Simulation summary

compound & case & functional & effective coordination number of Er & mean bond length at Er sites [Å] & effective coordination number of Hf & mean bond length at Hf sites [Å] & effective coordination number of O & mean bond length at O sites [Å] \\
\hline
vacancy-compensated Er-doped HfO₂ in the antipolar Pbca structure, 6.25% Er on cation sites, 1.56% V_O on O sites & clamped to the polar phase's (001) plane at -2% biaxial strain, in its own lowest orientation, one quasi-random Hf30Er2O63 cell & r²SCAN+rVV10 & 6.9 & 2.275 & 6.6 & 2.126 & 3.4 & 2.131 \\